Calculated properties

## Co$_8$Au intermetallic (I4/mmm), (001) slab, 7.1 Å thin film
HISS results
remark: doubtful: it includes the strain energy of another functional's geometry
surface energy: 1.2 J/m²

## TiMo$_3$ intermetallic (P2$_1$/m), (010) slab, 8.8 Å thin film
PET-MAD-S 1.6 (machine-learned potential) results
surface energy: 2.9 J/m²

## Ca$_6$Pt$_5$Ag intermetallic (Cmmm), (010) slab, 22.0 Å thin film
HISS results
remark: doubtful: it includes the strain energy of another functional's geometry
surface energy: 0.8 J/m²

## NiFe intermetallic (I4$_1$/amd), (001) slab, 12.4 Å thin film
r²SCAN results
surface energy: 2.4 J/m²

## MnCo$_3$ intermetallic (I4/mmm), (100) slab, 3.5 Å thin film
r²SCAN results
remark: doubtful: it includes the strain energy of another functional's geometry
surface energy: 1.8 J/m²

## HfVO$_4$ (hafnium vanadium oxide) (P2$_1$/c), (001) slab, 14.6 Å thin film
r²SCAN results
surface energy: 1.0 J/m²

## VSn$_2$ intermetallic (P6$_2$22), (0001) slab, 4.9 Å thin film
HSE06 results
remark: doubtful: it includes the strain energy of another functional's geometry
surface energy: 0.5 J/m²

## Mg2Zr2Zn (I4/mmm), (001) surface, 10.3 Å film
r²SCAN results
surface energy: 0.7 J/m²

## YTi$_2$Rh$_2$ intermetallic (I4/mmm), (100) slab, 8.4 Å thin film
r2SCAN+SOC results
remark: doubtful: it includes the strain energy of another functional's geometry
surface energy: 1.8 J/m²

## Cs$_2$TlVSe$_4$ (cesium thallium vanadium selenide) (I$\bar{4}$2m), (100) slab, 12.7 Å thin film
PET-OMAD-S+D3(BJ) (machine-learned potential) results
surface energy: 0.4 J/m²

## (100) Ag$_2$MgGeS$_4$ surface (I$\bar{4}$), 5.6 Å thin film
r2SCAN+rVV10 results
surface energy: 0.6 J/m²

## YInO$_3$ (yttrium indium oxide) (Pnma), (001) slab, 5.5 Å thin film
HISS results
remark: doubtful: it includes the strain energy of another functional's geometry
surface energy: 1.5 J/m²

## Ag$_4$Cu$_3$ intermetallic (I4/mmm), (101) slab, 8.4 Å thin film
PET-MAD-S 1.6 (machine-learned potential) results
surface energy: 1.3 J/m²

## LaScNi2Ga2 (P-3m1), (10-10) surface, 3.7 Å film
r2SCAN+rVV10 results
surface energy: 1.8 J/m²

## ScHfN$_2$ (scandium hafnium nitride) (R$\bar{3}$m), (11$\bar{2}$0) slab, 4.8 Å thin film
HSE12s results
remark: doubtful: it includes the strain energy of another functional's geometry
surface energy: 3.3 J/m²

## (001) CsBH$_4$ surface (F$\bar{4}$3m), 14.4 Å thin film
r2SCAN+D3(BJ) results
surface energy: 0.1 J/m²

## Ti$_5$In$_4$ intermetallic (I4/mmm), (110) slab, 14.3 Å thin film
HSE06 results
remark: doubtful: it includes the strain energy of another functional's geometry
surface energy: 1.8 J/m²

## LaPtGe3 (P2/m), (100) surface, 8.5 Å film
rev-vdW-DF2 results
remark: doubtful: it includes the strain energy of another functional's geometry
surface energy: 1.1 J/m²

## Ca3RhCu (Pmmn), (100) surface, 12.6 Å film
SOGGA results
remark: doubtful: it includes the strain energy of another functional's geometry
surface energy: 0.9 J/m²

## BaCuAs (barium copper arsenide) (P2$_1$3), (001) slab, 13.2 Å thin film
r²SCAN results
surface energy: 0.6 J/m²

## MoCr$_4$ intermetallic (I4/m), (100) slab, 9.7 Å thin film
LDA results
surface energy: 3.7 J/m²

## La$_2$Ni$_2$O$_5$ (lanthanum nickel oxide) (P4$_2$/m), (101) slab, 8.3 Å thin film
r2SCAN+rVV10 results
surface energy: 1.5 J/m²

## YPd$_2$Si (yttrium palladium silicide) (P6$_3$/mmc), (10$\bar{1}$0) slab, 7.3 Å thin film
AM05 results
remark: doubtful: it includes the strain energy of another functional's geometry
surface energy: 1.9 J/m²

## TlCdCrCl$_6$ (thallium cadmium chromium chloride) (P312), (11$\bar{2}$0) slab, 9.7 Å thin film
HSE12 results
remark: doubtful: it includes the strain energy of another functional's geometry
surface energy: 0.2 J/m²

## TaW2Mo8 (C2/m), (110) surface, 8.3 Å film
r²SCAN results
surface energy: 3.4 J/m²

## (10$\bar{1}$0) Fe$_3$Cr$_3$GeAs$_2$ surface (P$\bar{6}$2m), 20.4 Å thin film
HSE06 results
remark: doubtful: it includes the strain energy of another functional's geometry
surface energy: 0.6 J/m²

## (100) MgRb$_2$ClBr$_3$ surface (Immm), 7.5 Å thin film
r2SCAN+D3(BJ) results
surface energy: 0.3 J/m²

## Mg2Zn3SSe4 (Cm), (010) surface, 8.1 Å film
MS1 results
remark: doubtful: it includes the strain energy of another functional's geometry
surface energy: 0.4 J/m²

## Ca$_2$MgO$_3$ (calcium magnesium oxide) (Immm), (001) slab, 14.6 Å thin film
SevenNet-l3i5+D3(BJ) (machine-learned potential) results
surface energy: 1.7 J/m²

## KIrF6 (R-3m), (11-20) surface, 11.4 Å film
HISS results
remark: doubtful: it includes the strain energy of another functional's geometry
surface energy: 0.1 J/m²

## LaCoPdP2 (P4/nmm), (110) surface, 6.2 Å film
HSE12 results
remark: doubtful: it includes the strain energy of another functional's geometry
surface energy: 1.4 J/m²

## (100) Ba$_4$SbBiO surface (I4mm), 10.4 Å thin film
r2SCAN+D4 results
surface energy: 0.6 J/m²